DFT results

compound & method & remark & ΔE$_{sub}$ of Nb relative to the most stable Nb state there [eV] & energy of the Nb–vacancy complex on Rh sites above the most stable Nb configuration there [eV] \\
\hline
Nb diffusion in bulk fcc Rh & DFT-r2SCAN & this method missed its lab check & 0.00 & 1.70 \\